Calculated properties

| Compound | Space group | Case | Theory | Remark | Result |
|---|---|---|---|---|---|
| triclinic WO₃ | P1̄ | O-site Cl (ClO), 2i site at (0.22, 0.03, 1.01) | hybrid DFT (HSE06) | further charges may be stable | (+/0) thermodynamic transition level above the valence band edge 2.97 eV; (+/0) thermodynamic transition level below the conduction band edge 0.00 eV |
| KNaSmTaO5 | P4/nmm | N on O's site, site 2c at 0.25 0.25 0.96 | hybrid DFT (HSE06) | 4f levels left out | (0/−) thermodynamic transition level above the valence band edge 1.86 eV; (0/−) thermodynamic transition level below the conduction band edge 3.22 eV |
| Lu4Zr3O12 | P1 | Zr on Lu's site, site 1a at 0.09 0.55 0.25 | hybrid DFT (HSE06) | - | (+/0) thermodynamic transition level above the valence band edge 5.11 eV; (+/0) thermodynamic transition level below the conduction band edge 0.84 eV |
| BaSb₂B₂O₇ | R32 | O vacancy (VO), Wyckoff position 3b at (0, 0, 0.5) | r2SCAN with HSE06 band edges | further charges may be stable | (2+/+) thermodynamic transition level above the valence band edge 2.96 eV; (2+/+) thermodynamic transition level below the conduction band edge 0.63 eV; (+/0) thermodynamic transition level above the valence band edge 3.10 eV; (+/0) thermodynamic transition level below the conduction band edge 0.48 eV |
| CaMgGe | Pnma | interstitial Ca | hybrid DFT (HSE06) | further charges may be stable | (2+/+) thermodynamic transition level above the valence band edge 0.24 eV; (2+/+) thermodynamic transition level below the conduction band edge 0.05 eV; (+/0) thermodynamic transition level above the valence band edge 0.28 eV; (+/0) thermodynamic transition level below the conduction band edge 0.01 eV |
| La2S3 | Pnma | Hf on La's site, site 4c at 0.26 0.25 0.96 | hybrid DFT (HSE06) | - | (+/0) thermodynamic transition level above the valence band edge 1.71 eV; (+/0) thermodynamic transition level below the conduction band edge 0.02 eV |
| Y₂(CN₂)₃ | R3̄c | Y-site Zr (ZrY) | r2SCAN with HSE06 band edges | - | (2−/3−) thermodynamic transition level above the valence band edge 5.03 eV; (2−/3−) thermodynamic transition level below the conduction band edge 0.19 eV |
| SrSeO₃ | P2₁/m | interstitial O (Oᵢ) | DD-RSH-CAM | - | (2+/0) thermodynamic transition level above the valence band edge 1.62 eV; (2+/0) thermodynamic transition level below the conduction band edge 5.18 eV; (0/−) thermodynamic transition level above the valence band edge 3.42 eV; (0/−) thermodynamic transition level below the conduction band edge 3.37 eV; (−/2−) thermodynamic transition level above the valence band edge 4.61 eV; (−/2−) thermodynamic transition level below the conduction band edge 2.19 eV |